Simulation summary

a-InGaZnO4, O atom (of a hydroxyl; neighbours Zn at 2.04 Å (which has 3 O), Ga at 2.06 Å (5 O), Ga at 2.20 Å (5 O); H at 0.977 Å; 0.98 Å from the defect) at interstitial H (charge -1; as a hydroxyl; nearest metals Ga at 2.2 Å, Zn at 2.4 Å, Ga at 2.4 Å, In at 2.9 Å and Ga at 3.0 Å) / DFT-r2SCAN (remark: not checked against measurements; a learned potential made the glass; metals trap two of the electrons, and in HSE06 such forms are almost never as stable as charge +1; includes a lasting rearrangement of the glass; without the cell's charged background, about 0.2 eV higher per unit of positive charge; with the core hole its sign may differ) / O 1s binding energy shift in the initial-state approximation, relative to the O mean in the pristine film: 0.31 eV / initial-state ΔBE(O 1s) vs. the same atom without the defect: 0.72 eV
amorphous mixed oxide of indium, gallium and zinc in the atomic proportions 5:1:3, O atom (bonded to 3 In and 1 Zn; 3.55 Å from the defect) at interstitial H (charge -1; as a hydroxyl; nearest metals Zn at 2.6 Å, In at 2.8 Å, In at 2.9 Å, In at 3.1 Å and In at 3.1 Å) / DFT-r2SCAN (remark: not checked against measurements; a learned potential made the glass; metals trap two of the electrons, and in HSE06 such forms are almost never as stable as charge +1; includes a lasting rearrangement of the glass; without the cell's charged background, about 0.2 eV higher per unit of positive charge; with the core hole its sign may differ) / O 1s binding energy shift in the initial-state approximation, relative to the O mean in the pristine film: 0.02 eV / initial-state ΔBE(O 1s) vs. the same atom without the defect: -0.09 eV